DFT results

Formula; Space group; Theory; Lowest optical phonon at the zone centre (negative if imaginary) [cm⁻¹]
CoPt7; Fm-3m; PBEsol; 76.27